DFT results

DFT-r2SCAN predicts that V2AlC MAX phase in P63/mmc has a root-mean-square Fermi velocity of 3.46 10⁵ m/s.
DFT-r2SCAN gives the (10$\bar{1}$1) surface of Co$_4$Ge$_3$Sb$_6$Te$_3$ in R$\bar{3}$ (no spin) (remark: may be polar) a surface energy of 0.82 J/m².
DFT-PBEsol predicts that TaOBr3 in P21/m has a bulk modulus of 12 GPa.
DFT-HSE06 gives GaNO$_3$Zn$_3$ in P3m1 a calculated band gap of 2.36 eV.